Simulation summary

Si–C acid hydrolysis by H3O⁺(aq) in SiC or SiCO modeled as a SiF3-CH2SiH3 cluster, 3 additional explicit water molecules, 1 M etchant, associative mechanism / ωB97M-V/SMD//B3LYP-D4 (remark: this method missed its lab check; the vibrations don't confirm a saddle; probably too high, as the hydronium must stay beside the bond) / electronic energy of the first transition state relative to the separated reactants (Si-O forms) -5.7 kJ/mol
amorphous SiO2 with 4.1×10¹⁴ OH/cm², reaction O-H* + Hf(MeCp)2Me(OMe) → O-Hf(MeCp)2(OMe)* + CH4 (Hf(MeCp)2Me(OMe) = methoxo(methyl)bis(methylcyclopentadienyl)hafnium) at a full inhibitor layer of trimethoxy(propyl)silane (bound by Si(nPr)(OMe)3 + H* → SiC5H13O2* + CH4O; 2.8 per nm²), in-plane cell area 1.45 nm², pressure of the gas 10 Pa / transition-state theory on ωB97M-V//r2SCAN+rVV10 (remark: not checked against measurements; a structure isn't fully relaxed; from a constrained structure, not a true saddle; one patch of a glass that a learned potential made; the final products' energy is unknown; the slab has a lower form; with estimated vibrations) / log10 of the net rate per site in s⁻¹, ignoring competing reactions (150 °C) -40.6 / log10 of the net rate per site in s⁻¹, ignoring competing reactions (250 °C) -33.6 / log10 of the net rate per site in s⁻¹, ignoring competing reactions (350 °C) -28.8